Calculated properties

* iron diboride in Pnma, temperature: 300: Boltzmann equation in the hybrid HSE06 mean phonon thermal conductivity at 300 K from Boltzmann transport with the HSE06 hybrid functional 54.99 W m⁻¹ K⁻¹, phonon thermal conductivity κ_ph in the direction where it is lowest, from the Boltzmann equation with HSE06 at 300 K 52.63 W m⁻¹ K⁻¹, lattice thermal conductivity anisotropy ratio κ_max/κ_min at 300 K (BTE, HSE06) 1.09, average phonon broadening relative to mode frequency at 300 K from the BTE with the HSE06 hybrid functional 0.41 %, coherence (tunnelling) conductivity normalised to total κ_L at 300 K (HSE06 + BTE) 0.42 %
* Ti(CO3)2 in Pa-3, temperature: 300: Boltzmann equation in the hybrid HSE06 mean phonon thermal conductivity at 300 K from Boltzmann transport with the HSE06 hybrid functional 1.45 W m⁻¹ K⁻¹, HSE06 lattice thermal conductivity along the least conductive direction at 300 K 1.45 W m⁻¹ K⁻¹, κ_L,max/κ_L,min (HSE06, 300 K) 1, mean phonon Γ/ω (HSE06, 300 K) 5.7 %, coherence (tunnelling) conductivity normalised to total κ_L at 300 K (HSE06 + BTE) 44.78 %
* ordered Hg0.5Cd0.5O in C2/m, temperature: 300: Boltzmann equation in the hybrid HSE06 (remark: relaxed again into space group R-3m, with a volume 11% larger than its try's) mean phonon thermal conductivity at 300 K from Boltzmann transport with the HSE06 hybrid functional 8.96 W m⁻¹ K⁻¹, phonon thermal conductivity κ_ph in the direction where it is lowest, from the Boltzmann equation with HSE06 at 300 K 7.22 W m⁻¹ K⁻¹, lattice thermal conductivity anisotropy ratio κ_max/κ_min at 300 K (BTE, HSE06) 1.73, average phonon broadening relative to mode frequency at 300 K from the BTE with the HSE06 hybrid functional 3.37 %, coherence (tunnelling) conductivity normalised to total κ_L at 300 K (HSE06 + BTE) 1.73 %
* PbSb2O6-type CaSb2O6 in P-31m, temperature: 300: Boltzmann equation in the hybrid HSE06 mean phonon thermal conductivity at 300 K from Boltzmann transport with the HSE06 hybrid functional 12.95 W m⁻¹ K⁻¹, phonon thermal conductivity κ_ph in the direction where it is lowest, from the Boltzmann equation with HSE06 at 300 K 5.73 W m⁻¹ K⁻¹, lattice thermal conductivity anisotropy ratio κ_max/κ_min at 300 K (BTE, HSE06) 2.89, average phonon broadening relative to mode frequency at 300 K from the BTE with the HSE06 hybrid functional 0.84 %, coherence (tunnelling) conductivity normalised to total κ_L at 300 K (HSE06 + BTE) 1.62 %